DFT results

We ran mBEEF on Nb₂V₂W₃ intermetallic (space group Cm, #8) (remark: doubtful: it includes the strain energy of another functional's geometry) and found that its energy relative to the composition-weighted average of V₄W₃ and Nb₄W₃ in their R3̄m forms is 39.37 meV per atom.
When Nb₃VW₃ intermetallic (space group Cm, #8) is calculated with PET-MAD-S 1.6 (machine-learned potential), the energy relative to the composition-weighted average of V₄W₃ and Nb₄W₃ in their R3̄m forms is 24.48 meV per atom.